Formula	Space group	Case	Theory	Remark	Result
hydroxylated α-Al2O3(1-102), with 4.1 terminal OH and 4.1 bridging OH per nm², after adsorbing 6.6 HF per nm²	-	1.22 nm² cell	r²SCAN+rVV10	a rebuilt layer, which a real surface needn't reach; from a provisional projection; the starting surface has a lower form	mean ICOHP per H–O bond, added H with 1 O neighbours -9.26 eV; mean ICOBI per H–O bond, added H with 1 O neighbors 0.76
bare (111)-oriented aluminum surface	-	ordered monolayer of the thiol C7H8S (R-SH → RS* + ½ H2, R = benzyl), 4.15 × 10¹⁴ molecules/cm², 2 per cell	rev-vdW-DF2	not checked against measurements	Φ$_{bare}$ 4.23 eV
Ru(Me-amd)2(CO)2 adsorbed on Al-terminated RuAl(100) precovered with 4.3 C2H5 per nm²	-	1.61 nm² cell, Me-amd: N,N'-dimethylacetamidinate	rev-vdW-DF2	-	Bader net charge Q$_{ads}$ -0.09 e; work function shift upon adsorption -1.02 eV; highest harmonic wavenumber of the adsorbate 3054 cm^-1
O_i point defect near the interface of a-HfO$_{2}$ on a-InGa$_{3}$Zn$_{2}$O$_{8}$	-	3.4 Å from interface 2 on the a-HfO$_{2}$ side, q = +2: 2 Hf + 1 O neighbours, q = -2: 3 Hf neighbours, E$_{F}$ = E$_{VBM}$(a-InGa$_{3}$Zn$_{2}$O$_{8}$), O$_{2}$ molecule as reference	DFT-r2SCAN	one site in one model; the defect moves or rebonds away from this site; its depth differs with its charge; not checked against measurements	defect formation energy in charge state -1 1.52 eV; defect formation energy in charge state -2 1.94 eV
diamond cubic elemental silicon	Fd$\bar{3}$m, No. 227	C at a substitutional site adjacent to S at a substitutional site (CSi–SSi), ground-state configuration in each charge state	DFT-r2SCAN	-	minimum principal component of the elastic dipole tensor, charge state +1, Fermi level at the valence band maximum (positive for expansion) -16.5 eV; intermediate principal double-force moment of the defect (elastic dipole, positive = expansive), charge +1, Fermi level at the top of the valence band -16.5 eV; largest elastic dipole eigenvalue at charge +1, Fermi energy at the valence-band maximum (positive if the lattice expands) 3.0 eV
CF$_{2}$ on a GaN(10$\bar{1}$0) slab terminated by one OH per top Ga atom and one H per top N atom	-	coverage 1.01 per nm², reacted: CHOF2 (with OH from the surface, on Ga)	r²SCAN+rVV10	not checked against measurements; other products may be lower	energy of reactive adsorption from the gas phase, negative for exothermic adsorption -2.27 eV
rearranged form of bare monoclinic HfO2(001), then modified (added HCl: 0.9 per nm²)	-	recoil ejection of HfCl from the surface, kick along the outward normal to the entire HfCl group with the ligands it shares with neighbours, 5 Hf–O and 1 Cl–Hf surface bonds, Hf 1.97 Å beneath the top atom, cell area 1.06 nm², 0 K	RPBE on r²SCAN geometries	not checked against measurements	single-point removal energy of neutral HfCl with no geometry optimization 18.53 eV
cubic boron monoarsenide	F$\bar{4}$3m, No. 216	Bi dopant on a B site (BiB), ground-state configuration in each charge state	DFT-r2SCAN	not checked against measurements	trace of the relaxation volume tensor for q = +1, E$_{F}$ at the VBM 29.6 Å^3; V$_{rel}$ (q = +1, E$_{F}$ = CBM) 28.5 Å^3; biaxial strain coefficient of the formation energy ((001) plane, tensile strain positive) in charge state +1, Fermi energy at the valence-band maximum -400 meV/%; dE_f/dε (uniaxial stress ∥ [110], tensile ε > 0, q = +1, E$_{F}$ = E$_{VBM}$) -197 meV/%